formula	space group	system	functional	remark	result
Mn23C6	Fm-3m	-	DFT (r2SCAN)	doubtful	electronic density of states near the Fermi level (within about 0.4 eV) 0.700 states/eV per atom; electron spin polarization in an energy window around E_F 6.17 %; largest local spin magnetic moment μ_spin 3.490 μ_B
Ca2Pd3Si	R-3m	As atom occupying a Si lattice site (As_Si), 1 in 4	hybrid DFT (HSE06)	-	electronic density of states near the Fermi level (within about 0.4 eV) 0.296 states/eV per atom
Mg14InSn	P4/mmm	-	HSEsol	-	electronic density of states near the Fermi level (within about 0.4 eV) 0.350 states/eV per atom
WAlO4	Cmmm	-	DFT (r2SCAN)	-	electronic density of states near the Fermi level (within about 0.4 eV) 0.168 states/eV per atom
ZnAl	P4/nmm	neutral Zn on the Al site (Zn_Al), 32-atom cell	r²SCAN+rVV10	doubtful	electronic density of states near the Fermi level (within about 0.4 eV) 0.319 states/eV per atom
TbCu4In	F-43m	Sc substituting for Tb, 1 in 4	EV93	-	electronic density of states near the Fermi level (within about 0.4 eV) 0.636 states/eV per atom; electron spin polarization in an energy window around E_F -67.20 %; net spin magnetization integrated over the cell 18.02 μ_B; largest local spin magnetic moment μ_spin 5.746 μ_B
ordered W0.5Mo0.5Ni	P4/mmm	-	HSE12s	-	electronic density of states near the Fermi level (within about 0.4 eV) 0.655 states/eV per atom
D022 NbAl3	I4/mmm	In atom occupying an Al lattice site (In_Al) (site 2 of 2), 2.08% In	DFT-PBEsol	-	electronic density of states near the Fermi level (within about 0.4 eV) 0.175 states/eV per atom
L13 Pt3Cu	-	-	OFR2	-	electronic density of states near the Fermi level (within about 0.4 eV) 0.980 states/eV per atom
RaPtBiO6	P312	neutral O self-interstitial (O_i), 27-atom cell	r²SCAN+rVV10	-	electronic density of states near the Fermi level (within about 0.4 eV) 0.669 states/eV per atom
La2PdNi3As4	P-4m2	-	hybrid DFT (HSE06)	-	electronic density of states near the Fermi level (within about 0.4 eV) 0.334 states/eV per atom
YAsO	Cm	S atom occupying an O lattice site (S_O), 1 in 10	hybrid DFT (HSE06)	-	electronic density of states near the Fermi level (within about 0.4 eV) 0.108 states/eV per atom
Ba2SrMg	P4mm	-	mBEEF	-	electronic density of states near the Fermi level (within about 0.4 eV) 1.280 states/eV per atom
Ti4ZnGe7	I-4m2	-	DFT-PBEsol	-	electronic density of states near the Fermi level (within about 0.4 eV) 0.395 states/eV per atom
BaIr2In9	P6/mmm	Co atom occupying an Ir lattice site (Co_Ir), 1 in 4	DFT-PBEsol	-	electronic density of states near the Fermi level (within about 0.4 eV) 0.285 states/eV per atom
Y3NbFe8	Cm	neutral Y vacancy defect (v_Y) (next to 12 Fe, 3 Nb and 1 Y), 36-atom cell	DFT (r2SCAN)	-	electronic density of states near the Fermi level (within about 0.4 eV) 0.793 states/eV per atom; electron spin polarization in an energy window around E_F -52.21 %; net spin magnetization integrated over the cell 43.68 μ_B; largest local spin magnetic moment μ_spin 2.655 μ_B
HfTaIr6	Fm-3m	-	revTPSS	-	electronic density of states near the Fermi level (within about 0.4 eV) 0.530 states/eV per atom
Ta5Ru3	P4/mmm	Sc substituting for Ta (site 3 of 3), 1 in 20	hybrid DFT (HSE06)	doubtful: the cells may differ in a second way, such as a distortion that only some of them made, so their differences needn't come from the stated change	electronic density of states near the Fermi level (within about 0.4 eV) 0.504 states/eV per atom
Si5C	P2/m	neutral Si vacancy defect (v_Si) (site 1 of 5), 24-atom cell	hybrid DFT (HSE06)	-	electronic density of states near the Fermi level (within about 0.4 eV) 0.078 states/eV per atom
TaCr5	Cmmm	-	DFT-PBEsol	-	electronic density of states near the Fermi level (within about 0.4 eV) 0.672 states/eV per atom
SrCu2O3	Cmmm	Rb atom occupying a Sr lattice site (Rb_Sr), 1 in 6	r²SCAN+SOC	-	electronic density of states near the Fermi level (within about 0.4 eV) 0.285 states/eV per atom
Fe2PtPdNi8	P4/mmm	neutral Pd vacancy, 48-atom cell	DFT-PBEsol	-	electronic density of states near the Fermi level (within about 0.4 eV) 1.054 states/eV per atom; electron spin polarization in an energy window around E_F -47.31 %; net spin magnetization integrated over the cell 45.16 μ_B; largest local spin magnetic moment μ_spin 2.878 μ_B
ordered Y2AgIn0.5Ga0.5	R-3m	neutral Y vacancy defect (v_Y) (14-fold site), 32-atom cell	DFT-PBEsol	-	electronic density of states near the Fermi level (within about 0.4 eV) 0.726 states/eV per atom
Fe6NiPtB8	C2	-	DFT (LDA)	-	electronic density of states near the Fermi level (within about 0.4 eV) 0.651 states/eV per atom; electron spin polarization in an energy window around E_F -53.52 %; largest local spin magnetic moment μ_spin 1.270 μ_B